Simulation summary

compound; system; functional; remark; result
amorphous HfO2 with 6.7 OH per nm²; "tris(cyclopentadienyl)lanthanum adsorbed on a full inhibitor layer of aniline (bound by aniline + OH* → C6H6N* + H2O; 4.2 per nm²), 1.19 nm² cell"; transition-state theory on optB88-vdW//r²SCAN+rVV10; "not checked against measurements; one patch of a glass that a learned potential made; with estimated vibrations"; "Ea(molecular desorption, 250 °C) in the Arrhenius rate law 1.02 eV; log10 of the molecular desorption rate constant in s⁻¹ at 150 °C 5.4; log10 of the molecular desorption rate constant in s⁻¹ at 250 °C 7.8; log10 of the molecular desorption rate constant in s⁻¹ at 350 °C 9.3"
amorphous SiO2 with 4.1 OH per nm²; "Co(CO)3(NO) adsorbed on a full inhibitor layer of (dimethylamino)trimethylsilane (bound by SiMe3(NMe2) + H* → SiC3H9* + C2H7N; 2.8 per nm²), less one molecule per cell,, 1.45 nm² cell"; transition-state theory on optB88-vdW//r²SCAN+rVV10; "not checked against measurements; one patch of a glass that a learned potential made; the slab has a lower form; with estimated vibrations"; "Ea(molecular desorption, 250 °C) in the Arrhenius rate law 0.62 eV; log10 of the molecular desorption rate constant in s⁻¹ at 150 °C 9.4; log10 of the molecular desorption rate constant in s⁻¹ at 250 °C 10.8; log10 of the molecular desorption rate constant in s⁻¹ at 350 °C 11.8"
bare TiN(100) slab; "tricarbonyl(trimethylenemethane)ruthenium adsorbed on a full inhibitor layer of dichlorodimethylsilane (bound by SiMe2Cl2 → SiC2H6Cl* + Cl*; 1.7 per nm²), surface cell area 1.78 nm²"; transition-state theory on optB88-vdW//r²SCAN+rVV10; "not checked against measurements; its electronic state is in doubt; with estimated vibrations"; "Ea(molecular desorption, 250 °C) in the Arrhenius rate law 1.14 eV; log10 of the molecular desorption rate constant in s⁻¹ at 150 °C 3.9; log10 of the molecular desorption rate constant in s⁻¹ at 250 °C 6.5; log10 of the molecular desorption rate constant in s⁻¹ at 350 °C 8.2"
bare Ru(10-10); "tetrakis(dimethylamido)hafnium adsorbed on a full inhibitor layer of (dimethylamino)trimethylsilane (bound by SiMe3(NMe2) → SiC5H14N* + ½ H2; 2.2 per nm²), 0.92 nm² cell"; transition-state theory on rev-vdW-DF2//r²SCAN+rVV10; "not checked against measurements; crowded by its periodic images; its electronic state is in doubt; r2SCAN+rVV10's magnetism here may be an artefact; the inhibitors move aside, over an unknown barrier; with estimated vibrations"; "Ea(molecular desorption, 250 °C) in the Arrhenius rate law 0.81 eV; log10 of the molecular desorption rate constant in s⁻¹ at 150 °C 9.4; log10 of the molecular desorption rate constant in s⁻¹ at 250 °C 11.2; log10 of the molecular desorption rate constant in s⁻¹ at 350 °C 12.5"
bare W(110); "MoCl5 adsorbed on a full inhibitor layer of phenol (bound by phenol → C6H5O* + ½ H2; 2.7 per nm²), 1.48 nm² cell"; transition-state theory on r²SCAN+rVV10; "not checked against measurements; with estimated vibrations"; "Ea(molecular desorption, 400 °C) in the Arrhenius rate law 2.07 eV; log10 A (s⁻¹), molecular desorption, 400 °C 18.7; log10 of the molecular desorption rate constant in s⁻¹ at 250 °C -1.3; log10 of the molecular desorption rate constant in s⁻¹ at 400 °C 3.2; log10 of the molecular desorption rate constant in s⁻¹ at 550 °C 6.0"
a-Al2O3 with an OH site density of 7.2 sites/nm²; "(cyclopentadienyl)indium adsorbed on a full inhibitor layer of (dimethylamino)trimethylsilane (bound by SiMe3(NMe2) + H* → SiC3H9* + C2H7N; 2.7 per nm²), surface cell area 1.11 nm²"; transition-state theory on HSE06-D3(BJ)//r²SCAN+rVV10; "not checked against measurements; one patch of a glass that a learned potential made; the slab has a lower form; with estimated vibrations"; "Ea(molecular desorption, 250 °C) in the Arrhenius rate law 0.55 eV; log10 of the molecular desorption rate constant in s⁻¹ at 150 °C 9.6; log10 of the molecular desorption rate constant in s⁻¹ at 250 °C 10.9; log10 of the molecular desorption rate constant in s⁻¹ at 350 °C 11.7"
Mo (110), bare; "MoOF4 adsorbed on a full inhibitor layer of acetic acid (bound by AcOH → C2H3O* + O* + ½ H2; 3.9 per nm²), surface cell area 1.54 nm²"; transition-state theory on optB88-vdW//r²SCAN+rVV10; "not checked against measurements; with estimated vibrations"; "Ea(molecular desorption, 400 °C) in the Arrhenius rate law 1.51 eV; log10 of the molecular desorption rate constant in s⁻¹ at 250 °C 2.6; log10 of the molecular desorption rate constant in s⁻¹ at 400 °C 5.9; log10 of the molecular desorption rate constant in s⁻¹ at 550 °C 7.9"